## Si (space group Fd-3m), W interstitial at the interstitial-type Frank partial dislocation, Burgers vector 1/3⟨111⟩, line along ⟨110⟩, fault plane (111), core structure: 5/7 ring, with every atom fourfold, one defect per 15.4 Å of line
dielectric-dependent r2SCAN hybrid on r2SCAN geometries results
remark: the same calculation in r2SCAN missed its lab check
dislocation binding energy of the defect with charge 0, positive if attractive: 1.28 eV